First-principles data

formula	system	functional	remark	mean length of the stretching bonds [Å]
(101) surface of α-cristobalite SiO2 with 4.9 Q³ silanols/nm²	band of the O-H stretch of hydrogen-bonded OH bonded to Si (one mode per cell) at the reacting site after the step O-HfCl3* + tBuOH → O-HfCl2(OtBu)* + HCl (earlier: HfCl4 binds at O-H and loses Cl as HCl), cell covering 1.6 square nanometres	rev-vdW-DF2	the product may have lower forms	0.996